Calculated properties

We ran HSE06 ΔSCF on r2SCAN+rVV10 geometries on an N atom (in C4H12NSi; bonded to 2 C and Si; accepting an H bond from O) of the adsorbed product of the step O-H* + SiMe2(NMe2)2 → O-SiMe2(NMe2)* + HNMe2 on hydroxylated α-Al₂O₃ (0001) facet with bridge-bonded OH at a surface concentration of 15.3/nm² (coverage 0.73 per nm²) (remark: not checked against measurements; the product may have lower forms) and found that its core-level N 1s binding-energy shift (relative to N bonded to 2 C and Si in gaseous SiMe2(NMe2)2) is -0.71 eV. We ran HSE06 ΔSCF on r2SCAN+rVV10 geometries on an N atom (bonded to 2 C and Zr; accepting an H bond from O; one of 2 alike) of intact adsorbed ZrCp(NMe2)3 on hydroxylated monoclinic HfO2(-111), with 2.3 terminal OH and 2.3 bridging OH per nm² (coverage 0.76 per nm²) (remark: not checked against measurements) and found that its core-level N 1s binding-energy shift (relative to N bonded to 2 C and Zr in gaseous ZrCp(NMe2)3) is 0.25 eV.